Computed values

When Sc2HfAs3 (I4/mmm) is calculated with PBEsol, the atomic volume is 20 A^3/atom.
When Ba2HfO4 (I4/mmm) is calculated with HSE06, the calculated bandgap energy is 4.9 eV.
We ran PBEsol on TiTaRu2Ga4 (P4mm) and found that its atomic volume is 15 A^3/atom.
When TaAg3Al2 (P63/mmc) is calculated with PBEsol, the elastic stiffness constant C33 is 197.2 GPa, the elastic stiffness constant C44 is 27.93 GPa, the Hill-averaged Poisson ratio is 0.354, the longitudinal acoustic velocity (polycrystalline average) is 4.431 km/s, the polycrystalline transverse sound velocity is 2.107 km/s and the Debye temperature from elastic constants is 277.5 K.